DFT results

bilayer of GaSe-type Ga2SSe (S-Ga-Ga-Se from the bottom) on HfS2 with its upper layer shifted 5/12 of the cell's long diagonal from AbC CbbC stacking, sites lettered from the bottom, anions in capitals, strained to a common lattice, AbC AccA is at 1/3 by r2SCAN+rVV10 (remark: not checked against measurements) -> energy relative to AbC AccA stacking 8.91 meV per unit cell, interlayer separation measured between the facing planes of atoms 3.167 Å, electrostatic potential step Δφ across the slab (vacuum above minus below) 232.6 mV
bilayer of GaSe-type Ga2SSe (S-Ga-Ga-Se from the bottom) on SnS2 with its upper layer shifted 5/6 of the cell's long diagonal from AbC CbbC stacking, sites lettered from the bottom, anions in capitals, strained to a common lattice, AbC AccA is at 1/3 by r2SCAN+rVV10 (remark: not checked against measurements) -> energy relative to AbC AccA stacking 45.26 meV per unit cell, interlayer separation measured between the facing planes of atoms 3.515 Å, electrostatic potential step Δφ across the slab (vacuum above minus below) 234.1 mV
a bilayer of GaSe-type GaInS2 (S-In-Ga-S from the bottom) on ZrS2 in AbC CbbC stacking, sites lettered from the bottom, anions in capitals, strained to a common lattice by r2SCAN+rVV10 (remark: not checked against measurements) -> energy relative to AbC AccA stacking 70.31 meV per unit cell, interlayer separation measured between the facing planes of atoms 3.632 Å, electrostatic potential step Δφ across the slab (vacuum above minus below) 499.0 mV
bilayer of GaSe-type Ga2SSe (S-Ga-Ga-Se from the bottom) on PtSe2 in AbC BaaB stacking, sites lettered from the bottom, anions in capitals, strained to a common lattice by rev-vdW-DF2 (remark: not checked against measurements; sensitive to the choice of valence shells) -> energy relative to AbC AccA stacking -3.97 meV per unit cell, interlayer separation measured between the facing planes of atoms 3.036 Å